First-principles data

Task: estimate the HSE06 ΔSCF on r2SCAN+rVV10 geometries result for an I atom (in H2HfI2N; bonded to Hf; one of 2 alike) of the adsorbed product of the step O-HfI3* + NH3 → O-HfI2(NH2)* + HI (earlier: HfI4 binds at O-H and loses I as HI) on hydroxylated α-cristobalite SiO2(101) (single silanols, 4.9 OH/nm²) (adsorbate coverage of 0.61 per nm²) (remark: not checked against measurements; the product may have lower forms).
Answer: EB(I 3d5/2) − EB(I 3d5/2, I bonded to Hf in HfI4 gas) -1.01 eV

Task: estimate the r2SCAN ΔSCF on r2SCAN+rVV10 geometries result for an I atom (bonded to 3 Cu of the surface; one of 3 alike) of reacted SiI4 (split into ISi (on Cu) and 3 × I (on Cu)) on clean (111) surface of copper (adsorbate coverage of 1.14 per nm²) (remark: not checked against measurements; other products may be lower).
Answer: chemical shift of the iodine 3d5/2 binding energy relative to iodine bonded to silicon in SiI4 vapour, corrected by adding the work function of the adsorbate-free surface -2.34 eV, initial-state contribution to the iodine 3d5/2 chemical shift from iodine bonded to silicon in SiI4 vapour, corrected by adding the adsorbate-free substrate's work function 0.25 eV and screening term in ΔEB(I 3d5/2) relative to Si-bound I in SiI4(g), with the adsorbate-free work function φ added to the Fermi-referenced EB -2.59 eV

Q: What does HSE06 ΔSCF on r2SCAN+rVV10 geometries give for an I atom (bonded to Hf; one of 4 alike) of intact adsorbed HfI4 on amorphous Si3N4 with areal densities of 4.3 × 10¹⁴ NH2/cm² and 4.3 × 10¹⁴ NH/cm² (adsorbate coverage of 0.86 per nm²) (remark: not checked against measurements; one small patch, and a learned potential made the glass; the surface is metastable, as it has a lower form; at best metastable, as a reacted form is lower)?
A: The EB(I 3d5/2) − EB(I 3d5/2, I bonded to Hf in HfI4 gas) is -3.34 eV.

Q: What does PBEsol ΔSCF on r2SCAN+rVV10 geometries give for an I atom (bonded to Ti, and to 3 Ru of the surface; one of 2 alike) of intact adsorbed TiI4 on O-precovered Ru(0001) (0.25 ML, hcp sites, 2×2) (adsorbate coverage of 0.99 per nm²) (remark: not checked against measurements; partly dissociated, with a bond stretched by over 18%; at best metastable, as a reacted form is lower; a bond of the surface opens)?
A: The core-level I 3d5/2 binding-energy shift (relative to I bonded to Ti in gaseous titanium tetraiodide, after adding the adsorbate-free surface's work function) is -0.86 eV.